Simulation summary

Compound; Space group; System; Method; Remark; Result
an O vacancy with added 2 F near the interface of amorphous HfO2 on amorphous InGa3Zn2O8; -; 0.1 Å into the amorphous HfO2 from interface 2; HSE06 hybrid DFT; "one site in one model; a metastable level; includes a wider rearrangement of the stack; involves a charge at which the stack's own anions bond to each other; this method missed its lab check"; thermodynamic transition level ε(+2/+1) relative to the valence band maximum of amorphous InGa3Zn2O8 1.30 eV
HCl on clean IrO2(110); -; coverage 0.83 per nm², reacted: split into Cl (on Ir) and H (on O), 1 Cl-H bond opened; r²SCAN+rVV10; the thin slab distorts; "adsorbate Bader charge (all original atoms) 0.15 e; work function change upon adsorption 0.11 eV"
Cu2O(111) (clean surface); -; "Si atom (in C8H21N2Si; bonded to H and 2 N, and to O and Cu of the surface) of reacted SiH2(NEt2)2 (split into C8H21N2Si (on Cu and O) and H (on Cu)), coverage 0.81 per nm²"; HSE06 ΔSCF on r²SCAN+rVV10 geometries; "its lab check passed, but had no case like this; another termination may be more stable; the surface is metastable, as it has a lower form; includes a rearrangement of the slab; other products may be lower"; Si 2p3/2 core ionization energy (relative to the vacuum level of the surface with no adsorbate, calibrated using one experimental peak) 106.99 eV
periclase (magnesium oxide); -; point defect Os(Mg), charge -1, spin 1/2, about D4h symmetry, nucleus: Mg with 6 O at 1.90 to 2.13 Å, 4.33 Å from the atom with the most spin, mean of 2 alike; r²SCAN on HSE06 geometries; -; "magnesium-25 quadrupole coupling constant eQV_zz/h -13.0 MHz; Voronoi atomic spin population ρ 0.011 electrons"
gaseous Ga2Br6; -; from the crystal with space group P21/c, 2 formula units per primitive cell; rev-vdW-DF2; -; smallest harmonic vibrational wavenumber ν̃_min 1 cm-1
hydroxylated β-Ga2O3(010) (5.8 terminal OH/nm², 5.8 bridging OH/nm²); -; "O atom (in C9H21O3Ti; bonded to C and Ti; accepting an H bond from O; one of 3 alike) of the adsorbed product of the step O-H* + Ti(OiPr)4 → O-Ti(OiPr)3* + iPrOH, coverage 0.73 per nm²"; HSE06 ΔSCF on r²SCAN+rVV10 geometries; "not checked against measurements; the product may have lower forms"; O 1s BE shift vs. O bound to C and Ti in TTIP vapor 0.11 eV
MgZn3Se4; P-43m; P on Mg's site, an ordered alloy; r2SCAN meta-GGA; -; "phosphorus Bader net charge at a total defect charge of +3 0.52 e; phosphorus Bader net charge at a total defect charge of +2 0.48 e; phosphorus Bader net charge at a total defect charge of +1 0.48 e; phosphorus Bader net charge at a total defect charge of 0 0.30 e; phosphorus Bader net charge at a total defect charge of -1 0.06 e"
amorphous La2Si2O7; -; one N2 molecule, at one cell's lowest site, centred 2.74 Å from the nearest atom of the undisturbed glass, closest contact N to O 2.70 Å; PBE0-D3(BJ) on r²SCAN+rVV10 geometries; "not checked against measurements; a learned potential made the glass"; dissolution energy (referenced to the free gas, negative if favorable) -0.16 eV
gaseous MnCp(CO)(NH3); -; name: ammine(carbonyl)(cyclopentadienyl)manganese; B2GP-PLYP-D3(BJ)//ωB97X-D3(BJ); "not checked against measurements; spin-contaminated"; VDE (fragmented anion, loosely held together) 0.99 eV
amorphous Ga-Zn mixed oxide with a molar Ga-to-Zn ratio of 5:1; -; "O atom (neighbours Ga at 1.88 Å (which has 5 O), Ga at 1.93 Å (4 O), Ga at 1.94 Å (4 O); 2.35 Å from the defect) at interstitial H (charge -1; as H on metal; nearest metals Ga at 1.7 Å, Ga at 1.9 Å, Ga at 2.7 Å, Ga at 3.3 Å and Ga at 3.4 Å)"; LAK on r²SCAN geometries; "such values missed their lab check; a learned potential made the glass; usually not the lowest form at this charge"; "¹⁷O quadrupolar coupling constant C_Q 4.33 MHz; EFG asymmetry parameter η 0.31"
CuAu-I ordered InGaAs2; P-4m2; nearest-neighbor S(As)–Be(Ga) pair, In and Ga in alternate (001) planes (the real alloy is mostly random), charge 0, atom: S with 1 Be at 2.31 Å, 1 Ga at 2.51 Å and 2 In at 2.64 Å, part of the defect; r2SCAN meta-GGA; -; net Bader charge on S in the ground state -1.03 e
bixbyite indium(III) oxide; -; point defect N(i), net spin 1 μB at charge +2 and 2 μB at charge +1; HISS; "one vibration describes it poorly; such values missed their lab check"; "HR factor, q = +2, starting at the q = +1 geometry 39; effective phonon frequency ħΩ for charge state +2 in the +2/+1 configuration coordinate diagram 80 meV; effective phonon frequency ħΩ for charge state +1 in the +2/+1 configuration coordinate diagram 56 meV"
wurtzite aluminum nitride; P63mc; nearest-neighbor Hf(Al)–Ga(Al) pair, charge +1, atom: Hf with 5 N at 2.02 to 2.91 Å, part of the defect; PBEsol ΔSCF on r²SCAN geometries; "such values missed their lab check, which had only other elements; the frozen core may make Hf's shifts 10 to 20% too large"; Hf 4f XPS chemical shift vs. Hf on the Al site (q = +1) -0.07 eV
adsorbate-free monoclinic HfO2(-111) surface; -; ordered monolayer of the carboxylic acid C12H25NO2 (R-COOH → RCOO* + H*, R = 11-aminoundecyl, H* on a surface anion); optB88-vdW on rev-vdW-DF2 geometries; "not checked against measurements; a small difference, which magnifies errors"; differential reaction energy per molecule from 2.29 to 4.58 molecules/nm² (negative = favorable) -3.2 eV
amorphous Y2O3 with one added Mo atom; -; charge +6, Fermi level at mid-gap, mean over cells' lowest sites; DD-PBE0 on r²SCAN geometries; "not checked against measurements; a learned potential made the glass; the glass settled further in some cells"; incorporation energy relative to an isolated Mo atom -3.87 eV
molybdenum disulphide (MoS2); -; PKA on the Mo sublattice, 2H polytype, bonded to 6 S, 150-atom cell at 0 K, at r2SCAN+rVV10's lattice, kicked along [0.69 0.31 -1 -0.51], 31° from pointing at a bonded neighbour, on a line that passes 1.2 Å from the S atom 2.1 Å ahead; r²SCAN molecular dynamics; -; "maximum displacement of the primary knock-on atom after a recoil of 6.91 eV 0.85 Å; maximum displacement of the primary knock-on atom after a recoil of 11.9 eV 1.79 Å; maximum displacement of the primary knock-on atom after a recoil of 14.3 eV 2.14 Å; maximum displacement of the primary knock-on atom after a recoil of 17.2 eV 2.71 Å; maximum displacement of the primary knock-on atom after a recoil of 20.6 eV 3.69 Å; maximum displacement of the primary knock-on atom after a recoil of 22.6 eV 4.16 Å"
gaseous SiHMe2; -; name: hydridodimethylsilicon; binary-encounter-Bethe (BEB) theory on G0W0 levels//ωB97X-D3(BJ); not checked against measurements; "⟨σ_ion v⟩ for Maxwellian electrons at kT_e = 2 eV 4.6e-16 m³/s; ⟨σ_ion v⟩ for Maxwellian electrons at kT_e = 3 eV 3e-15 m³/s; ⟨σ_ion v⟩ for Maxwellian electrons at kT_e = 5 eV 1.7e-14 m³/s; ⟨σ_ion v⟩ for Maxwellian electrons at kT_e = 10 eV 8.2e-14 m³/s"
SiH3Cl* → SiH2Cl* + H* on Cl-precovered, Si-terminated CoSi2(111) (9.9 Cl/nm²); -; 1.12 nm² cell; optB88-vdW//rev-vdW-DF2; "the same calculation in rev-vdW-DF2 missed its lab check on clean surfaces' barriers; the layer has a lower arrangement that the search missed; the surface itself rearranges; the layer rearranges into a higher form than its reference, and a lower one may exist; may include a further rebuilding of the surface; DFT didn't follow the whole path; the clean surface's value is doubtful"; change in transition-state energy from the clean surface, with both energies relative to the gas 1.06 eV
splitting of an acac ligand from adsorbed Ru(acac)3, giving adsorbed Ru(acac)2 and co-adsorbed acac, on the ruthenium (10-15) surface precovered with 5.9 CO per square nanometre; -; 1.69 nm² cell, acac: acetylacetonate; harmonic transition-state theory on r²SCAN+rVV10//rev-vdW-DF2; "the same calculation in rev-vdW-DF2 missed its lab check on clean surfaces' barriers; any barrier to entering the layer is left out; may be too fast, as any rise to the separated fragments isn't counted"; log10 of the reactive sticking probability at 300 °C, assuming no blocking by the layer 0.0
OH(ads) on Mo(321) precovered with cyclopentadienyl (Cp) groups at 2.4 per nm²; -; 1.67 nm² cell; rev-vdW-DF2; the layer rearranges into a lower form than its reference; "closest O(ads)–Mo(surf) contact 2.12 Å; d(O–H) in the adsorbate 0.98 Å"
Ge(001)-(2×1):H; -; "reaction SiH2Cl2(g) + H* → SiHCl2* + H2(g) (exchange with a surface group; the two bonds swap partners) at a surface Sn atom next to Ge, 2.56 nm² cell"; r²SCAN+rVV10; -; "zero-point vibrational contribution to the activation energy out of the adsorbed precursor state -0.05 eV; difference in zero-point energy between the transition state and the separated reactants -0.03 eV; ZPE correction to the adsorption energy of the unreacted adsorbed state 0.02 eV; ΔZPE of reaction (separated reactants → separated products) -0.11 eV"
amorphous In-Ga oxide (In:Ga = 1:1); -; "O atom (neighbours Ga at 1.87 Å (which has 4 O), Ga at 1.97 Å (4 O), In at 2.29 Å (5 O), In at 2.54 Å (6 O); 3.96 Å from the defect) at an O vacancy holding one H (charge 0; as H on metal; the missing O was bonded to 3 In and 1 Ga; nearest metals Ga at 1.7 Å, In at 2.2 Å, In at 2.7 Å, In at 2.8 Å and Ga at 3.5 Å)"; HSE06 on r²SCAN geometries; "not checked against measurements; a learned potential made the glass; this form is never the stable one in HSE06"; "isotropic ¹⁷O hyperfine constant a_iso -79.0 MHz; ¹⁷O HFC tensor principal value of least magnitude -65.0 MHz; intermediate-magnitude principal value of the ¹⁷O hyperfine tensor -66.0 MHz; principal ¹⁷O hyperfine coupling constant of largest magnitude -105 MHz"
aqueous oxidation of the Si-B bond of SiH2(OH)-BH3⁻ (a cluster model of boron-doped silicon) by H2O2 with HCl; -; 3 further explicit waters, etchant at 1 mol/L, its parts already together, one-step oxidation; DLPNO-CCSD(T)/CBS//B3LYP-D4 plus ωB97M-V/SMD solvation; this method missed its lab check; "Gibbs free energy of the reactant complex relative to the separated reactants at 25 °C 4.8 kJ mol⁻¹; ΔG‡ (separated-reactant reference), Si-O and B-O formation with Si-B and O-O rupture and H transfer, 25 °C 100.5 kJ mol⁻¹; Gibbs free energy of the product complex relative to the separated reactants at 25 °C -514.8 kJ mol⁻¹"
P on Si's site with added H near the interface of nitrided SiO2 on the polar faces of 4H-SiC; -; 5.8 Å into the 4H-SiC from interface 1, the Si face, (0001), of 4H-SiC against nitrided SiO2; HSE06 hybrid DFT; "one site in one model; this method missed its lab check"; P-31 Fermi contact hyperfine constant A_iso of the most spin-polarized atom, charge state +1 397.7 MHz
hydroxylated low-cristobalite SiO2(101) with 4.9 non-geminal silanols per nm²; -; "etch step (*CH2)2(*O)SiF + HF(g) + NH3(g) → (*CH2)(*O)SiF2 + *CH3 + NH3(g) (HF breaking the Si-C back bond, with NH3 as the proton's relay; CH2 in place of two of the site's O neighbours), 1.63 nm² cell"; RPBE//r²SCAN+rVV10; "not checked against measurements; a proton is already shared or passed in the adsorbed state"; total binding energy of the two co-adsorbed molecules before reaction (negative if bound) -0.89 eV
interstitial phosphorus just below the silicon-terminated (10-12) surface of TaSi2; -; 1.0 P atoms/nm², most stable site up to 2.15 Å deep; BEEF-vdW on rescaled rev-vdW-DF2 geometries; "the same calculation in rev-vdW-DF2 missed its lab check on pure metals; a host atom moved far off its site; metastable, as a structure with a displaced host atom lies over 1 eV lower"; "phosphorus absorption energy (gas reference: PH3 minus 3/2 H2, negative for exothermic uptake) 2.78 eV; energy relative to the adsorbed state P* 4.15 eV"
an As vacancy near the interface of Al2O3 on Ga-terminated GaAs(001); -; 1.7 Å into the GaAs from interface 1, the upper cation-terminated (001) face of GaAs against Al2O3, at a site bonded to 4 Ga, Fermi level at the VBM of GaAs, against grey As; HSE06 hybrid DFT; "one site in one model; the defect moves or rebonds away from this site; includes a wider rearrangement of the stack; not checked against measurements"; ΔHf (q = 0) 3.11 eV
ZnO:Nb (P6_3mc, N_Nb = 5.9×10²⁰ cm⁻³, substitutional on 1.39% of the Zn sublattice); -; periodic array of neutral dopants, at the undoped r2SCAN lattice, site symmetry m, no spin-orbit coupling; TASK on r²SCAN geometries; "not checked against measurements; another form is close in energy, and other methods may prefer it"; "M_tot per dopant 1.29 Bohr magnetons; Nb local moment 1.04 Bohr magnetons; magnetic moment on the nearest neighbors of Nb -0.03 Bohr magnetons"
A-lanthana; -; nearest-neighbor Y(La)–Y(La) pair, charge +1, spin 1/2, about Cs symmetry, nucleus: La with 7 O at 2.33 to 2.93 Å, 2.93 Å from the atom with the most spin; DD-PBE0 on HSE06 geometries; -; Voronoi atomic spin population ρ -0.001 electrons
gaseous SiH3I; -; name: iodosilane; binary-encounter-Bethe (BEB) theory on Hartree-Fock orbitals with an ωB97M-V threshold; this method missed its lab check; peak electron-impact TICS 9.89 Å²
amorphous In-Zn mixed oxide with a molar In-to-Zn ratio of 5:1; -; O atom (bonded to 3 In and 1 Zn at 1.90 to 2.22 Å), defect-free, quenched sample 6; HSE06 on r²SCAN geometries; "such values missed their lab check; a learned potential made the glass"; ¹⁷O quadrupolar coupling constant C_Q -2.46 MHz
amorphous In-Ga-Zn oxide (In:Ga:Zn = 5:1:3); -; In atom (bonded to 6 O at 2.10 to 2.42 Å), defect-free, quenched sample 5; HSE06 on r²SCAN geometries; "such values missed their lab check, which had only other elements; a learned potential made the glass"; indium-115 quadrupolar coupling C_Q -174 MHz